[HSE06] a-InGaZnO4 containing one V_O (cooling rate = 270 K/ps), 168-atom sample no. 8, Fermi level at the conduction band minimum, against ½O2 (remark: a learned potential made the glass; not checked against measurements; corrected for the glass's own relaxation): ΔE_f of the most stable configuration among the sites, q = +2 = 2.44 eV